Within r2SCAN+rVV10, the etch step *Hf + *OH + HF(g) + H2O(g) → *Hf-F + H2O(g) + H2O(g) (HF turning OH into H2O, with H2O as the proton's relay) on hydroxylated monoclinic HfO2(-111), with 2.3 terminal OH and 2.3 bridging OH per nm² (1.31 nm² cell) (remark: not checked against measurements; a better way to the gas may need less) is found to have a desorption energy of both gaseous products of 2.56 eV.